Computed values

r2SCAN predicts that Tl2AgScCl6 (space group C2/m) has a clamped-ion permittivity ε∞ computed with the r2SCAN functional of 3.97.

r2SCAN predicts that K4TeO5 (space group I4) has a clamped-ion permittivity ε∞ computed with the r2SCAN functional of 2.71.

r2SCAN predicts that lead orthosilicate (space group Cm) has a clamped-ion permittivity ε∞ computed with the r2SCAN functional of 3.47.

r2SCAN predicts that LiSbS2 (space group Fdd2) has a clamped-ion permittivity ε∞ computed with the r2SCAN functional of 14.37.

r2SCAN predicts that CsSiPTe (space group C2) has a clamped-ion permittivity ε∞ computed with the r2SCAN functional of 6.20.

r2SCAN predicts that Tl3(OH)2Cl (space group C2/m) has a clamped-ion permittivity ε∞ computed with the r2SCAN functional of 5.70.

r2SCAN predicts that SrSbS2Cl (space group Pnma) has a clamped-ion permittivity ε∞ computed with the r2SCAN functional of 5.75.

r2SCAN predicts that K3TlF4 (space group I4/mmm) has a clamped-ion permittivity ε∞ computed with the r2SCAN functional of 2.44.

r2SCAN gives bismuth vanadate (space group Pmn21) a clamped-ion permittivity ε∞ computed with the r2SCAN functional of 5.03.

r2SCAN gives SrMg2As2 (space group P-3m1) a clamped-ion permittivity ε∞ computed with the r2SCAN functional of 7.44.

r2SCAN gives CsBiO2 (space group C2/c) a clamped-ion permittivity ε∞ computed with the r2SCAN functional of 3.76.

r2SCAN predicts that LiY3SiSe7 (space group P63) has a clamped-ion permittivity ε∞ computed with the r2SCAN functional of 7.61.